Computed values

[LC-ωPBE-D3(BJ)/SMD//B3LYP-D4] aqueous etch step in which H2O, aided by H3PO4, breaks the Si-N bond of SiF-NH at one corner of the silicon nitride model cage Si4(NH)6 with H on the other corners, 3 additional explicit H₂O, etchant at 1 mol L⁻¹, associative reaction path (remark: this method missed its lab check): reactant-complex free energy at 25 °C, referenced to the free reactants = 3.4 kJ mol⁻¹, free energy of the Si–O bond-forming transition state TS1 relative to the isolated reactants at 25 °C = 13.5 kJ mol⁻¹, relative free energy ΔG of the adduct IM1 at 25 °C (separated reactants taken as zero) = -9.2 kJ mol⁻¹, second-intermediate free energy referenced to the free reactants (adduct, 25 °C) = -22.1 kJ mol⁻¹, Gibbs energy ΔG at 25 °C of the third intermediate (an adduct) referenced to infinitely separated reactants = -50.3 kJ mol⁻¹, free energy of the Si–N bond-breaking transition state TS4 relative to the isolated reactants at 25 °C = -40.6 kJ mol⁻¹
[ωB97M-V/C-PCM//B3LYP-D4] Si nitride Si-N scission by HF (SiF3-NH2 cluster, aqueous phase), 3 additional explicit H₂O, etchant at 1 mol L⁻¹, associative reaction path (remark: this method missed its lab check): reactant-complex free energy at 25 °C, referenced to the free reactants = 29.9 kJ mol⁻¹, Gibbs free energy of the first transition state (Si-F bond formation and 2 H transfers) relative to the separated reactants at 25 °C = 35.9 kJ mol⁻¹, relative free energy ΔG of the adduct IM1 at 25 °C (separated reactants taken as zero) = 8.1 kJ mol⁻¹, second-intermediate free energy referenced to the free reactants (adduct, 25 °C) = -52.0 kJ mol⁻¹, ΔG(TS3, Si–O formation) vs. separated reactants at 25 °C = -38.9 kJ mol⁻¹, Gibbs energy ΔG at 25 °C of the third intermediate (an adduct) referenced to infinitely separated reactants = -74.2 kJ mol⁻¹